crystal	system	theory	remark	nearest-neighbour Si_ads–Mo_surf distance [Å]	shortest adsorbate-surface Si-Si bond length [Å]	nearest-neighbour H_ads–Mo_surf distance [Å]	longest intra-adsorbate Si-H bond length [Å]	intra-adsorbate Si–Cl bond length [Å]
SiH3Cl adsorbed on the Si-terminated (110) face of Mo3Si after preadsorption of 3.7 N(CH3)2 species per nm²	1.35 nm² surface supercell	rev-vdW-DF2	an adsorbed state may be short-lived; the search may have missed a lower arrangement of the layer	2.61	2.63	1.83	1.68	2.15